Calculations on B2 NiGa [Pm-3m] (species: Ga) with r2SCAN+rVV10 yield an energy to give off solid Ga of 0.54 eV per Ga atom and a mass that the first step gives off as Ga of 16.7 %.